cubic magnesium germanide by DFT (PBEsol) (remark: doubtful: the gap is so narrow that the bands may be crossed or inverted) -> calculated smallest direct gap 1.050 eV; vs experimental value: smallest direct gap = 1.64 eV (antifluorite, E0 transition at k = 0, tentative assignment, electroreflectance)